Computed values

[r2SCAN+rVV10] substoichiometric antipolar Pbca Hf0.5Zr0.5O2 missing 1.56% of its oxygen atoms, with the vacancies uncompensated, εxx = εyy = +2% referred to the polar phase's (111) plane, this phase's own lowest-energy orientation, one SQS realization, Hf16Zr16O63 (remark: not checked against measurements): smallest of the three pseudocubic lattice parameters = 5.066 Å, intermediate pseudocubic lattice parameter = 5.095 Å, max(apc, bpc, cpc) = 5.286 Å
[r2SCAN meta-GGA] vacancy-compensated Ga-doped Pca2₁ ZrO2, Ga on 12.5% of cation sites and vacancies on 3.12% of O sites, εxx = εyy = +2% referred to the polar phase's (001) plane, this phase's own lowest-energy orientation, one SQS realization, Zr28Ga4O62 (remark: not checked against measurements; the best-oriented polar phase is strongly distorted): smallest of the three pseudocubic lattice parameters = 5.003 Å, intermediate pseudocubic lattice parameter = 5.155 Å, max(apc, bpc, cpc) = 5.389 Å
[r2SCAN+rVV10] polar Pca2₁ orthorhombic ZrO2, polar-phase (101) in-plane lattice, ε∥ = -2%, this phase in its lowest-energy epitaxial orientation (remark: not checked against measurements): smallest of the three pseudocubic lattice parameters = 4.960 Å, intermediate pseudocubic lattice parameter = 5.076 Å, max(apc, bpc, cpc) = 5.269 Å
[r2SCAN+rVV10] tin-doped Hf0.5Zr0.5O2, antipolar orthorhombic phase (Pbca), dopant concentration 6.25% of cation sites, εxx = εyy = 0% referred to the polar phase's (001) plane, this phase's own lowest-energy orientation, one SQS realization, Hf15Zr15Sn2O64 (remark: not checked against measurements): smallest of the three pseudocubic lattice parameters = 5.013 Å, intermediate pseudocubic lattice parameter = 5.036 Å, max(apc, bpc, cpc) = 5.255 Å
[GGA-PBEsol] antipolar orthorhombic (Pbca) Hf0.5Zr0.5O2 doped with 3.12 cat.% Mg, charge-compensated by oxygen vacancies on 1.56% of the O sites, εxx = εyy = +3% referred to the polar phase's (001) plane, this phase's own lowest-energy orientation, one SQS realization, Zr16Hf15MgO63 (remark: not checked against measurements): smallest of the three pseudocubic lattice parameters = 4.890 Å, intermediate pseudocubic lattice parameter = 5.184 Å, max(apc, bpc, cpc) = 5.391 Å
[r2SCAN+rVV10] tetragonal (P42/nmc) HfO2 co-doped with 3.12 at.% Sr and 6.25 at.% Nb (cation basis), zero stress, one Hf29Nb2SrO64 special quasirandom structure (SQS) (remark: not checked against measurements; the tetragonal cell is distorted, and is tetragonal only on average): smallest of the three pseudocubic lattice parameters = 5.081 Å, intermediate pseudocubic lattice parameter = 5.087 Å, max(apc, bpc, cpc) = 5.149 Å
[DFT-LDA] polar orthorhombic (Pca21) ZrO2 with Lu on 6.25% of the cation sites and compensating vacancies on 1.56% of the O sites, clamped to the polar phase's (001) plane at -2% biaxial strain, in its own lowest orientation, one quasi-random Zr30Lu2O63 cell (remark: not checked against measurements): smallest of the three pseudocubic lattice parameters = 4.926 Å, intermediate pseudocubic lattice parameter = 5.111 Å, max(apc, bpc, cpc) = 5.242 Å
[DFT-LDA] polar orthorhombic HfO2 (space group Pca2_1) with 6.25% of the cations replaced by Y and 6.25% by Ta, εxx = εyy = -2% referred to the polar phase's (001) plane, this phase's own lowest-energy orientation, one SQS realization, Hf28Y2Ta2O64 (remark: not checked against measurements): smallest of the three pseudocubic lattice parameters = 4.889 Å, intermediate pseudocubic lattice parameter = 5.085 Å, max(apc, bpc, cpc) = 5.207 Å